Calculated properties

1. tetragonal RbAgO (110) deposited on tetragonal CaMoO4 (001): r²SCAN+rVV10 work of interfacial separation 0.373 J/m², shortest interatomic distance across the interface 2.78 Å, interfacial dipole shift -1.04 eV
2. tetragonal TiGa3 (101) deposited on fcc Cu (110), fit 4: r²SCAN+rVV10 work of interfacial separation 3.27 J/m², shortest interatomic distance across the interface 2.31 Å, Φ(TiGa3) − Φ(Cu) -0.0737 eV
3. (11-20) CdS5Zn4 surface (P3m1): r²SCAN specific surface energy 0.4 J/m²
4. Im-3m K(100) on P4/nmm SmSF(001): r²SCAN+rVV10 shortest interatomic distance across the interface 3.19 Å, interfacial dipole shift -2.33 eV
5. interface of K0.5Ag0.5TaO3 with Sr0.5Ca0.5Sn0.25Ti0.75O3, pseudomorphic on K0.5Ag0.5TaO3(001): a dielectric-dependent hybrid + spin-orbit coupling (remark: this method failed a lab check: barrier for electrons) conduction-band edge of Sr0.5Ca0.5Sn0.25Ti0.75O3 above that of K0.5Ag0.5TaO3 0.0742 eV
6. Fd-3m Ge(100) on Fd-3m Si(100), fit 2: r²SCAN+rVV10 with HSE06 band edges valence-band edge of Ge above that of Si 0.822 eV, conduction-band edge of Ge above that of Si 0.377 eV; vs experimental value: the interface of Ge with Si (amorphous): conduction band offset 0.5 eV (Si's edge is the higher, film, a-Si/a-Ge, from optical gaps and measured zero valence offset); the interface of Si with Ge: valence band offset 0.2 eV (Ge's edge is the higher, (111) face, thin Ge overlayer on (111) Si, varies with sample preparation, probably not pseudomorphic, photoemission spectroscopy)
7. layered hexagonal MgMoN2 (0001)/α-Li2O (111) interface: r²SCAN+rVV10 with HSE06 band edges valence-band edge of MgMoN2 above that of Li2O 4.84 eV, conduction-band edge of MgMoN2 above that of Li2O -0.548 eV
8. Fm-3m RbCl(100) on F-43m CdTe(100): r²SCAN+rVV10 with HSE06 band edges valence-band edge of RbCl above that of CdTe -2.70 eV, conduction-band edge of RbCl above that of CdTe 2.30 eV